DFT results

Task: estimate the r2SCAN on HSE06 geometries result for Be on C's site in C (Fd-3m) (charge 0, spin 1, about Cs symmetry, nucleus: C with 3 C at 1.49 to 1.52 Å and 1 Be at 1.64 Å, 2.74 Å from the atom with the most spin) (remark: in a test radical the isotropic part was over 25% off the all-electron value).
Answer: A_iso(¹³C) 18.1 MHz and dipolar ¹³C hyperfine coupling constant T (A∥ = a_iso + 2T) 8.86 MHz